DFT results

Q: What does PBEsol give for zinc blende FeN (space group F4̄3m)?
A: The density is 6.38 g/cc, the decomposition energy (negative if stable) is -158 meV/atom and the N(EF) is 0.62 per eV per atom.

Task: estimate the r2SCAN+rVV10 result for Bi₄Ba₉H (space group I4/m).
Answer: density 6.04 g/cc, decomposition energy (negative if stable) 59 meV/atom, E_coh per atom 3.23 eV per atom and N(EF) 0.09 per eV per atom

Task: estimate the r2SCAN+rVV10 result for ZnMg₂S₃ (space group Cmc2₁).
Answer: density 2.71 g/cc, decomposition energy (negative if stable) 44 meV/atom and E_coh per atom 3.84 eV per atom

Q: What does rev-vdW-DF2 give for Sr2PdGa (space group R3m)?
A: The density is 4.40 g/cc, the decomposition energy (negative if stable) is 35 meV/atom and the N(EF) is 0.89 per eV per atom.

Task: estimate the r2SCAN result for NaCaSiO₄H (space group P2₁).
Answer: density 2.80 g/cc, decomposition energy (negative if stable) -8 meV/atom and E_coh per atom 5.32 eV per atom

Task: estimate the r2SCAN result for Ac₂Ca₃Si₄ (space group P2₁/c).
Answer: density 4.60 g/cc, decomposition energy (negative if stable) -35 meV/atom and E_coh per atom 4.24 eV per atom

Task: estimate the r2SCAN+rVV10 result for ordered Cd₀.₅Zn₀.₅S (space group Pmn2₁).
Answer: density 4.57 g/cc, decomposition energy (negative if stable) 14 meV/atom and E_coh per atom 3.16 eV per atom

Task: estimate the r2SCAN result for Ti6Co7Al16 (space group Fm-3m).
Answer: density 4.71 g/cc, decomposition energy (negative if stable) 23 meV/atom, E_coh per atom 4.58 eV per atom and N(EF) 0.62 per eV per atom

Q: What does r2SCAN give for ordered CuAlSe₀.₅S₁.₅ (space group C2)?
A: The density is 3.87 g/cc, the decomposition energy (negative if stable) is 5 meV/atom and the E_coh per atom is 4.21 eV per atom.

Q: What does r2SCAN give for MgCl₂O₈ (space group P2₁/c)?
A: The density is 2.62 g/cc, the decomposition energy (negative if stable) is 83 meV/atom and the E_coh per atom is 2.99 eV per atom.
As measured, it has a density of 2.6 g/cm³ (given as specific gravity).

Q: What does r2SCAN+rVV10 give for In₂MgTe₄ (space group I4̄)?
A: The density is 5.15 g/cc, the decomposition energy (negative if stable) is -11 meV/atom and the E_coh per atom is 3.05 eV per atom.
Measurements on In2MgTe4 (β-Cu2HgI4 type, I-42m) find a density of 5.39 g/cm³.

Q: What does r2SCAN give for BaPbB₂O₆ (space group R3̄)?
A: The density is 5.59 g/cc, the decomposition energy (negative if stable) is -8 meV/atom and the E_coh per atom is 5.75 eV per atom.